r2SCAN meta-GGA run on ZrTa3Nb4 (P4/mmm) finished: K0 = 168 GPa